Calculations on NbZr$_{3}$N$_{4}$ (Pm-3m) with DFT (r2SCAN) yield a heat of formation of -1.72 eV/atom.